Calculated properties

Compound	Space group	Functional	Remark	Result
ZrSn2Se6	P-3m1	r2SCAN-L	doubtful: it includes the strain energy of another functional's geometry	formation energy -0.77 eV/atom
BaCaCdO3	Cmcm	r2SCAN	-	lowest optical phonon at the zone centre (negative if imaginary) -62.94 cm⁻¹; mean electronic relative permittivity 4.018; long-wavelength refractive index (mean over directions) 2.005